At the PBEsol level, Cd2 O1 Se1 (110) [Cmc2_1, orthorhombic] (7.2 Å film) (remark: doubtful: the cells may differ in a second way, such as a distortion that only some of them made, so their differences needn't come from the stated change) shows an ionization potential of 5.84 eV.
According to HSE06, the (010) surface of MgPb2SnSe4 [C2/m] (10.4 Å film) has an ionization potential of 4.67 eV.
At the PBEsol level, Cu1 Si1 Y1 (11-20) [P6_3/mmc, hexagonal] (4.1 Å film) shows an ionization potential of 3.83 eV.
According to r2SCAN, Cl3 Mn1 Tl1 (010) [Pnma, orthorhombic] (7.5 Å film) has an ionization potential of 6.26 eV.